Calculated properties

| Formula | Case | Theory | Remark | Result |
|---|---|---|---|---|
| Sb-doped InGaZnO4 (R3m, 25% of In sites substituted, 3.1×10²¹ cm⁻³) | crystal with separate Ga and Zn layers, neutral dopants in a periodic supercell, undoped r2SCAN lattice parameters, without SOC | HSE06 on r²SCAN geometries | not checked against measurements | calculated mean energy of the in-gap impurity band above the valence band maximum 2.07 eV; calculated in-gap impurity band minimum (energy above the VBM) 1.23 eV; calculated in-gap impurity band maximum above the valence band edge 2.36 eV; filling factor of the impurity band within the energy gap 100 %; Sb-projected weight of the in-gap impurity band 34 %; fraction of the in-gap impurity band localized on the nearest neighbors of Sb 56 % |
| 1.56 at.% B-substituted Ge (Fd-3m, impurity density 6.8×10²⁰ cm⁻³) | periodically repeated neutral dopants, lattice constants fixed at the undoped r2SCAN values, no SOC, L-point conduction band edge | HSE06 on r²SCAN geometries | not checked against measurements | VBM energy of the doped crystal relative to the pristine VBM, after alignment at the host cores 0.073 eV; fraction of spectral weight preserved at the valence band edge 99 %; atom-projected weight of B at the valence band edge EV 1.2 %; CBM energy of the doped crystal relative to the pristine CBM, after alignment at the host cores 0.022 eV; spectral weight retained by the conduction band edge 99 %; B share of the CB edge 0.6 % |